Ca<sub>5</sub>Ga<sub>3</sub> [Fmmm, No. 69], neutral calcium vacancy defect (site 1 of 3), supercell of 32 atoms; HSE12s (remark: doubtful: the average over energy may be far from the value at the Fermi level itself, and can even change the other way); density of electronic states g(E) within roughly 0.4 eV on either side of the Fermi level 0.597 states/eV per atom
La<sub>2</sub>NiGeO<sub>6</sub> [C2/m, No. 12], aluminum-for-germanium substitution, sublattice concentration 1/4; r²SCAN (remark: not the ground state); lattice parameter along the a axis 9.490 Å; b-axis length 5.431 Å; lattice constant c 5.509 Å; mean dopant-site bond length (CN = 6) 1.913 Å; change in average atomic volume -1.304 %
(311)-oriented Cu3Au-type Pt<sub>3</sub>Sn surface, 4.8-Å-thick slab; vdW-DF2; density of electronic states g(E) within roughly 0.2 eV on either side of the Fermi level 0.698 states/eV per atom
(11-20)-oriented ordered HfAs<sub>0.5</sub>P<sub>0.5</sub> surface [R3m, No. 160], 9.1-Å-thick slab; r2SCAN+SOC; density of electronic states g(E) within roughly 0.2 eV on either side of the Fermi level 0.416 states/eV per atom
BaAuGa<sub>2</sub>, slab model of the (001) surface, ≈14-Å-thick layer with the outermost Ga substituted by In, indices in the ordered crystal's lattice basis; r²SCAN; work function Φ 3.8 eV
(100)-oriented MnNi<sub>3</sub> surface [I4/mmm, No. 139], 7.0-Å-thick slab; HSE06 (remark: doubtful); work function Φ 4.2 eV
(001)-oriented potassium trichloride surface [P-1, No. 2], 22.8-Å-thick slab; GW (G0W0 from r2SCAN); calculated energy band gap 5.8 eV
TiCo<sub>7</sub>Al<sub>8</sub> [Fd-3m, No. 227], well-separated dopants; PBEsol; density of electronic states g(E) within roughly 0.4 eV on either side of the Fermi level 0.636 states/eV per atom; spin polarization near the Fermi level 24.24 %; total magnetization of the cell 4.033 μB; largest single-site spin moment (m<sub>max</sub>) 0.676 μB; pair association energy (negative favors association) 0.450 eV
(10-11)-oriented NiAl<sub>6</sub> surface [R-3, No. 148], 13.8-Å-thick slab; PBEsol; density of electronic states g(E) within roughly 0.2 eV on either side of the Fermi level 0.387 states/eV per atom
(010)-oriented Pd<sub>3</sub>Sb<sub>2</sub> surface [Ibam, No. 72], 10.9-Å-thick slab; r²SCAN; work function Φ 4.6 eV
Hf<sub>2</sub>CoCu<sub>3</sub>Al<sub>2</sub> [P3m1, No. 156], nickel-for-copper substitution (next to 3 Al, 3 Co, 1 Cu and 4 Hf), sublattice concentration 1/12; PBEsol; substitution energy -0.7 eV
ordered Hf<sub>0.5</sub>Zr<sub>0.5</sub>O<sub>2</sub> [I4<sub>1</sub>md, No. 109], neutral oxygen vacancy defect (site 3 of 5), supercell of 48 atoms; vdW-DF-C09; calculated widest gap in the density of states around E<sub>F</sub> 2.603 eV; calculated gap between the highest occupied and lowest unoccupied levels 1.202 eV
(100)-oriented Zn<sub>2</sub>In<sub>3</sub> surface [P4/mbm, No. 127], 14.4-Å-thick slab; LDA; density of electronic states g(E) within roughly 0.2 eV on either side of the Fermi level 0.375 states/eV per atom
(100)-oriented Zr<sub>4</sub>N<sub>5</sub> surface [I4/m, No. 87], 10.8-Å-thick slab; MS0 (remark: doubtful: it includes the strain energy of another functional's geometry); surface formation energy 1.3 J/m^2
Hf<sub>2</sub>Nb<sub>2</sub>In [I4/mmm, No. 139], zinc-for-indium substitution, sublattice concentration 1/5; r2SCAN+SOC; density of electronic states g(E) within roughly 0.4 eV on either side of the Fermi level 0.857 states/eV per atom
HfSnS<sub>4</sub>, two-dimensional structure; LDA; CBM depth below vacuum 5.9 eV
rutile SnO2 [P42/mnm], (101) surface, 8.0 Å film; r²SCAN; surface formation energy 1.8 J/m^2
(001)-oriented RbBeI<sub>3</sub> surface [C2/m, No. 12], 12.0-Å-thick slab; r²SCAN; surface formation energy 0.1 J/m^2
(110)-oriented ScZr<sub>5</sub>Zn<sub>4</sub> surface [P4/mmm, No. 123], 6.9-Å-thick slab; HSE06; density of electronic states g(E) within roughly 0.2 eV on either side of the Fermi level 0.752 states/eV per atom
Li<sub>6</sub>Ac<sub>2</sub>As<sub>3</sub>P [Cm, No. 8]; HSE06; ρ<sub>calc</sub> 5.209 g/cm^3; mean distance to the closest neighbouring atom 2.714 Å; lattice parameter along the a axis 16.26 Å; b-axis length 4.386 Å; lattice constant c 7.594 Å; lattice angle β of the conventional cell 117.8 °
Pb3CdSnTe5 [Cm], Bi substituting for Pb (site 2 of 3), 1 in 9; PET-OMAD-S (machine-learned potential); substitution energy 0.3 eV
Sn<sub>2</sub>Pt<sub>3</sub>S<sub>3</sub>Se<sub>7</sub> [P3m1, No. 156]; OFR2; density of electronic states g(E) within roughly 0.4 eV on either side of the Fermi level 0.131 states/eV per atom
LaAgOSe [P4/nmm], (100) surface, 4.1 Å film; LDA (remark: doubtful: it includes the strain energy of another functional's geometry); surface formation energy 0.8 J/m^2
(100)-oriented KGaPo<sub>2</sub> surface [I4/mcm, No. 140], 8.7-Å-thick slab; HSE12; calculated direct band gap 2.108 eV